{"formula": "Rb2MoBr5I", "sg": "I4mm", "case": "neutral I-on-Br antisite (5-fold site), 36-atom cell, from the pure elements", "xc": "DFT-PBEsol", "formation energy [eV]": 0.46}
{"formula": "EuCuSb", "sg": "P6₃/mmc", "case": "neutral Sb self-interstitial, relative to the pure elements, supercell of 24 atoms", "xc": "DFT-r2SCAN", "formation energy [eV]": 2.28}
{"formula": "MgPd₂Ag", "sg": "P4/mmm", "case": "neutral Ag antisite on the Mg site, relative to the pure elements, supercell of 32 atoms", "xc": "rev-vdW-DF2", "remark": "doubtful: it includes the strain energy of another functional's geometry", "formation energy [eV]": 1.69}
{"formula": "ScIr₂In", "sg": "Fm-3m", "case": "neutral Sc antisite on the In site, relative to the pure elements, supercell of 32 atoms", "xc": "DFT-r2SCAN", "formation energy [eV]": -1.62}
{"formula": "InGa₄AlSb₆", "sg": "P2", "case": "neutral Sb monovacancy (next to 1 Al, 2 Ga and 1 In), relative to the pure elements, supercell of 24 atoms", "xc": "DFT-PBEsol", "remark": "doubtful: the k-mesh, or the interpolation on it, may be too coarse", "formation energy [eV]": 2.21}
{"formula": "Hf2Nb2CN3", "sg": "P4/mmm", "case": "neutral Nb-on-Hf antisite (next to 2 C and 4 N), 32-atom cell, from the pure elements", "xc": "GAM", "remark": "doubtful: it includes the strain energy of another functional's geometry", "formation energy [eV]": 1.02}
{"formula": "Fe4NiGa2", "sg": "R-3m", "case": "neutral Ga vacancy, 28-atom cell, from the pure elements", "xc": "DFT-HSE06", "remark": "doubtful: it includes the strain energy of another functional's geometry", "formation energy [eV]": 1.74}
{"formula": "AgAlSe2", "sg": "P-4m2", "case": "neutral Se vacancy, 32-atom cell, from the pure elements", "xc": "MACE-MPA-0 (machine-learned potential)", "formation energy [eV]": 1.99}
{"formula": "FePt₄Ni₃", "sg": "I4/mmm", "case": "neutral Pt antisite on the Fe site, relative to the pure elements, supercell of 32 atoms", "xc": "SevenNet-0 (machine-learned potential)", "formation energy [eV]": 0.53}
{"formula": "BaLaPt8B2", "sg": "P6/mmm", "case": "neutral B vacancy, 36-atom cell, from the pure elements", "xc": "DFT-r2SCAN", "formation energy [eV]": 1.00}
{"formula": "Zr₃Au₂Al", "sg": "I4₁/amd", "case": "neutral Zr antisite on the Al site, relative to the pure elements, supercell of 48 atoms", "xc": "DFT-r2SCAN", "formation energy [eV]": 1.64}
{"formula": "In₃PAs₂", "sg": "P2₁", "case": "neutral As monovacancy (site 2 of 2), relative to the pure elements, supercell of 24 atoms", "xc": "PET-OMat-S+D3(BJ) (machine-learned potential)", "formation energy [eV]": 2.12}
{"formula": "Ca₄Ag₃Ge", "sg": "R-3m", "case": "neutral Ca monovacancy (8-fold site), relative to the pure elements, supercell of 32 atoms", "xc": "DFT-PBEsol", "formation energy [eV]": 1.62}
{"formula": "La₂Au₃GaAl₄", "sg": "P-4m2", "case": "neutral La monovacancy, relative to the pure elements, supercell of 30 atoms", "xc": "r2SCAN+SOC", "remark": "doubtful: it includes the strain energy of another functional's geometry", "formation energy [eV]": 4.43}
{"formula": "V₂Co₃NiSi₆", "sg": "R3m", "case": "neutral vanadium antisite on the Si site (site 6 of 6), relative to the pure elements, supercell of 36 atoms", "xc": "DFT-r2SCAN", "formation energy [eV]": 1.98}
{"formula": "Cu3Au-type PtCu₃", "case": "neutral Cu monovacancy, Cu-rich limit, 32-atom supercell", "xc": "DFT-r2SCAN", "formation energy [eV]": 1.39}
{"formula": "Pb2Sn2S3Se", "sg": "P4mm", "case": "neutral Se-on-S antisite (site 1 of 3), 32-atom cell, from the pure elements", "xc": "MACE-MPA-0 (machine-learned potential)", "formation energy [eV]": -0.12}
{"formula": "PdPtGe", "sg": "P31m", "case": "neutral Pd monovacancy, relative to the pure elements, supercell of 27 atoms", "xc": "DFT-r2SCAN", "formation energy [eV]": 0.86}
{"formula": "In₅GaP₃As₃", "sg": "Pmm2", "case": "neutral In monovacancy (site 4 of 5), relative to the pure elements, supercell of 24 atoms", "xc": "DFT-PBEsol", "formation energy [eV]": 3.17}
{"formula": "Hf₆PtAl₂", "sg": "P-62m", "case": "neutral interstitial H atom, relative to the pure elements, supercell of 27 atoms", "xc": "DFT-PBEsol", "formation energy [eV]": -0.83}
{"formula": "Sc₂HfZn₆", "sg": "P6/mmm", "case": "neutral Sc antisite on the Zn site, relative to the pure elements, supercell of 27 atoms", "xc": "DFT-HSE06", "remark": "doubtful: it includes the strain energy of another functional's geometry", "formation energy [eV]": 1.42}
{"formula": "Y₃Pt₂Zn₉", "sg": "C2/m", "case": "neutral Zn monovacancy (8-fold site), relative to the pure elements, supercell of 28 atoms", "xc": "r2SCAN+SOC", "remark": "doubtful: it includes the strain energy of another functional's geometry", "formation energy [eV]": 1.39}
{"formula": "RbVBr₃", "sg": "P6₃/mmc", "case": "neutral Rb monovacancy, relative to the pure elements, supercell of 30 atoms", "xc": "DFT (LDA)", "formation energy [eV]": 2.18}
{"formula": "Ge₃STe₂", "sg": "P1", "case": "neutral Te monovacancy (site 1 of 4), relative to the pure elements, supercell of 48 atoms", "xc": "DFT (LDA)", "remark": "doubtful: it includes the strain energy of another functional's geometry", "formation energy [eV]": 1.49}